{"formula": "Si: silicon with 4 C added, structure aa2eb8", "xc": "PBEsol", "energy relative to the starting structure [eV]": 0.58}